Computed values

HSE06-D3(BJ)//r2SCAN+rVV10 run on GaN (000-1) face covered with adsorbed hydrogen, reaction B(C2H5)3(g) + H* → B(C2H5)2* + C2H6(g) (exchange with a surface group; the molecule's C atom bonds to the surface group's H atom, and the rest of the molecule stays on the surface) at a surface N atom, H on three top atoms in four, 1.05 nm² cell (remark: not checked against measurements) finished: adsorption energy before reaction (negative if bound) = -0.80 eV, ΔE_rxn from the separated reactants to the separated products = -1.07 eV, E(adsorbed products) − E(separated reactants), before desorption = -1.44 eV, desorption energy of the gaseous product = 0.37 eV
HSE06-D3(BJ)//r2SCAN+rVV10 run on alpha-cristobalite SiO2 (101) surface, single silanol coverage 4.9 /nm², reaction O-MoCl4* + H2O2 → O-MoCl3(OOH)* + HCl (co-reactant's ligand exchange; following O-H* + MoCl5 → O-MoCl4* + HCl; the grafted Mo is bonded to one O of the surface), 1.63 nm² cell (remark: not checked against measurements) finished: adsorption energy before reaction (negative if bound) = -0.94 eV, E_rxn at the most stable site found (separated products vs. separated reactants) = -0.21 eV
RPBE//r2SCAN+rVV10 run on β-Si3N4(0001) slab with 6.0 NH2 and 6.0 NH surface sites per nm², reaction N-H* + SiMe2(OMe)2 → N-SiMe2(OMe)* + MeOH (first ligand exchange), 1.50 nm² cell (remark: not checked against measurements) finished: reactant adsorption energy (negative if bound) = 0.20 eV, ΔE_rxn (separated reactants → separated products) = 0.70 eV, energy of reaction with all products still adsorbed, relative to the isolated reactants = 0.81 eV, desorption energy of the gas-phase product = -0.11 eV
RPBE//r2SCAN+rVV10 run on hydrogen-passivated germanium (110) surface outside the reaction site, reaction Si2Cl6(g) → Si2Cl5* + Cl* (dissociative adsorption) at two bonded surface atoms (bare Ge and bare Ge), 1.36 nm² cell (remark: not checked against measurements) finished: adsorption energy before reaction (negative if bound) = 0.36 eV, ΔE_rxn from the separated reactants to the product = 0.01 eV
RPBE//r2SCAN+rVV10 run on bare W(110) surface, reaction Ni(CO)4 → Ni(CO)3* + CO* (dissociative adsorption), 1.13 nm² cell (remark: not checked against measurements) finished: adsorption energy before reaction (negative if bound) = -2.61 eV, ΔE_rxn from the separated reactants to the product = -2.54 eV, reaction energy ΔE, separated reactants → product, at the most favorable site found = -2.92 eV
HSE06-D3(BJ)//r2SCAN+rVV10 run on clean InAs(111)B-(2×2) surface, reaction GaCl3(g) → GaCl2* + Cl* (dissociative adsorption) at two atoms of one trimer (bare As and bare As), 1.92 nm² cell (remark: not checked against measurements) finished: adsorption energy before reaction (negative if bound) = -1.27 eV, ΔE_rxn from the separated reactants to the product = -0.72 eV
ωB97M-V//r2SCAN+rVV10 run on otherwise clean AlSb(110) surface, reaction AsH2C(CH3)3(g) + CH3* → AsHC(CH3)3* + CH4(g) (exchange with a surface group; the molecule's H atom bonds to the surface group's C atom, and the rest of the molecule stays on the surface) at a surface Al atom, a neighbouring Sb bears H, 1.61 nm² cell (remark: not checked against measurements) finished: adsorption energy before reaction (negative if bound) = -1.32 eV, ΔE_rxn from the separated reactants to the separated products = -0.80 eV, E(adsorbed products) − E(separated reactants), before desorption = -1.09 eV, desorption energy of the gaseous product = 0.30 eV
rev-vdW-DF2//r2SCAN+rVV10 run on bare Pd(111) surface, reaction MoCl5 → MoCl4* + Cl* (dissociative adsorption), 1.05 nm² cell (remark: not checked against measurements; its electronic state is in doubt) finished: adsorption energy before reaction (negative if bound) = -3.24 eV, ΔE_rxn from the separated reactants to the product = -3.32 eV, reaction energy ΔE, separated reactants → product, at the most favorable site found = -3.47 eV
ωB97M-V//r2SCAN+rVV10 run on otherwise clean GaAs(111)A-(2×2), reaction AsH2C(CH3)3(g) + Cl* → AsHC(CH3)3* + HCl(g) (exchange with a surface group; the molecule's H atom bonds to the surface group's Cl atom, and the rest of the molecule stays on the surface) at a surface Ga atom, a neighbouring As bears H, 1.66 nm² cell (remark: not checked against measurements) finished: adsorption energy before reaction (negative if bound) = -1.01 eV, ΔE_rxn from the separated reactants to the separated products = 1.00 eV, E(adsorbed products) − E(separated reactants), before desorption = 0.76 eV, desorption energy of the gaseous product = 0.24 eV
r2SCAN+rVV10 run on α-AlF3(11-20) surface, ligand transfer F* + AlCl(CH3)2 → Cl* + AlF(CH3)2, which hands Cl to a top Al atom (originally bonded to 5 F), 1.39 nm² cell (remark: not checked against measurements) finished: adsorption energy before reaction (negative if bound) = -2.00 eV, ΔE_rxn (separated reactants → separated products) = 0.05 eV, energy of the adsorbed products relative to the separated reactants, before desorption = -2.07 eV, product desorption energy = 2.12 eV
rev-vdW-DF2//r2SCAN+rVV10 run on clean GaSb (110), reaction CBr4(g) → CBr3* + Br* (dissociative adsorption; CBr3 goes to the Sb atom and Br to the Ga atom) at two bonded surface atoms (bare Ga and bare Sb), 1.58 nm² cell (remark: not checked against measurements) finished: adsorption energy before reaction (negative if bound) = -0.56 eV, ΔE_rxn from the separated reactants to the product = -2.14 eV
r2SCAN+rVV10 run on 4H-SiC(0001), with one OH on each top Si atom, reaction O-H* + TiCl4 → O-TiCl3* + HCl (first ligand exchange), 0.98 nm² cell (remark: not checked against measurements; on the hexagonally stacked one of this polytype's two terraces) finished: reactant adsorption energy (negative if bound) = -0.42 eV, ΔE_rxn (separated reactants → separated products) = -0.26 eV, ΔE from infinitely separated reactants to infinitely separated products for the best of the sites tested = -0.49 eV, energy of reaction with all products still adsorbed, relative to the isolated reactants = -0.62 eV, desorption energy of the gas-phase product = 0.36 eV
HSE06-D3(BJ)//r2SCAN+rVV10 run on InN (000-1) face covered with adsorbed hydrogen, reaction GaCH3(g) + H* → GaH(CH3)* (insertion in a surface bond) at a surface N atom, H on three top atoms in four, 1.30 nm² cell (remark: not checked against measurements) finished: adsorption energy before reaction (negative if bound) = -1.63 eV, ΔE_rxn from the separated reactants to the product = -1.38 eV
r2SCAN+rVV10 run on hydroxylated α-Al2O3(0001) surface with 15.3 nm⁻² of bridging OH, reaction O-H* + BF3 → O-BF2* + HF (first ligand exchange), 1.37 nm² cell (remark: not checked against measurements) finished: reactant adsorption energy (negative if bound) = -1.56 eV, ΔE_rxn (separated reactants → separated products) = -0.17 eV, energy of reaction with all products still adsorbed, relative to the isolated reactants = -0.96 eV, desorption energy of the gas-phase product = 0.79 eV
rev-vdW-DF2//r2SCAN+rVV10 run on Si(100)-(2×1), with one Cl on each dimer atom, etch step Cl2(g) → Cl (on a further Si) + Cl (on a further Si and its neighbour Si), with the surface's Si-Si parted (the first reaction of Cl2 near the C-Si dimer bond of (*Si)2(*SiCl)CCl; C in place of the reacting Si atom), 1.18 nm² cell (remark: not checked against measurements) finished: reactant adsorption energy (negative if bound) = -0.18 eV, reaction energy ΔEr (product relative to isolated reactants) = -1.38 eV
RPBE//r2SCAN+rVV10 run on hydroxyl-terminated hexagonal La2O3(0001) with a surface OH density of 10.0 nm⁻², reaction O-H* + TiCl4 → O-TiCl3* + HCl (first ligand exchange), 1.20 nm² cell (remark: not checked against measurements; other bonds change too) finished: adsorption energy before reaction (negative if bound) = -1.67 eV
r2SCAN+rVV10 run on clean TiN(100) surface, etch step CH3Cl(g) → CH3 (on 1 Ti) + Cl (on 1 Ti) (CH3Cl breaking its C-Cl bond), 1.16 nm² cell (remark: not checked against measurements; its electronic state is in doubt) finished: adsorption energy before reaction (negative if bound) = -0.55 eV, ΔE from the separated reactants to the product = -2.25 eV
ωB97M-V//r2SCAN+rVV10 run on (100) face of β-ZrF4, ligand transfer F* + GaCl3 → Cl* + GaFCl2, which hands Cl to a top Zr atom (originally bonded to 6 F), 1.54 nm² cell (remark: not checked against measurements) finished: adsorption energy before reaction (negative if bound) = -1.29 eV, ΔE_rxn (separated reactants → separated products) = 0.64 eV, energy of the adsorbed products relative to the separated reactants, before desorption = -0.89 eV, product desorption energy = 1.54 eV
RPBE//r2SCAN+rVV10 run on bare Al(111) surface, etch step CH3F(g) → CH3 (on 1 Al) + F (on 1 Al) (CH3F breaking its C-F bond), 1.10 nm² cell (remark: not checked against measurements) finished: adsorption energy before reaction (negative if bound) = 0.08 eV, ΔE from the separated reactants to the product = -1.52 eV
RPBE//r2SCAN+rVV10 run on F-covered monoclinic HfO2(-111), 18.3 F atoms/nm², ligand transfer F* + Htfac → tfac* + HF (tfac = trifluoroacetylacetonate), which hands tfac to a top Hf atom (originally bonded to 5 F and 3 O), 1.31 nm² cell (remark: not checked against measurements; the starting site has a lower form; the surface is metastable, as it has a lower form) finished: adsorption energy before reaction (negative if bound) = 0.53 eV, ΔE_rxn (separated reactants → separated products) = 0.97 eV, energy of the adsorbed products relative to the separated reactants, before desorption = 2.36 eV
r2SCAN+rVV10 run on θ-TaN(0001), with a full layer of NH in the places of the next N, reaction N-H* + Ta(NtBu)(NEtMe)3 → N-Ta(NtBu)(NEtMe)2* + HNEtMe (first ligand exchange), 0.89 nm² cell (remark: not checked against measurements; its electronic state is in doubt) finished: adsorption energy before reaction (negative if bound) = -1.42 eV, ΔE_rxn from the separated reactants to the separated products = -0.48 eV, E_rxn at the most stable site found (separated products vs. separated reactants) = -1.46 eV, E(adsorbed products) − E(separated reactants), before desorption = -0.41 eV
r2SCAN+rVV10 run on clean diamond(100)-(2×1) surface with symmetric dimers, etch step NF3(g) → F (on 1 C) + NF2 (near the surface, with no covalent bond to it) (NF3 breaking its N-F bond), 1.01 nm² cell (remark: not checked against measurements; r2SCAN+rVV10's magnetism here may be an artefact) finished: reactant adsorption energy (negative if bound) = -0.20 eV
rev-vdW-DF2//r2SCAN+rVV10 run on AlN (000-1) face covered with adsorbed hydrogen, reaction GaCH3(g) + H* → GaH(CH3)* (insertion in a surface bond) at a surface N atom, H on three top atoms in four, 1.00 nm² cell (remark: not checked against measurements) finished: adsorption energy before reaction (negative if bound) = -1.08 eV, ΔE_rxn from the separated reactants to the product = -1.22 eV